Q: What does DD-r2SCAN give for interstitial nitrogen (N_i) in InGaZnO4 (indium gallium zinc oxide) (space group P2/m) (with its cations ordered, net spin 2 μB at charge +1 and 1 μB at charge 0, in a metastable form at charge +1) (remark: one charge is never the lowest (negative U))?
A: The transition level above valence band (+1/0) is 2.44 eV and the transition level below conduction band (+1/0) is 1.64 eV.